r2SCAN+rVV10 predicts that WMo3S12 (Pm) has a hole mass (harmonic mean over directions) of 1.074 m_e.
PBEsol predicts that La2ScAlO6 (R-3) (-1.6% biaxial strain in the (0001) plane) (remark: doubtful) has a hole mass (harmonic mean over directions) of 1.688 m_e.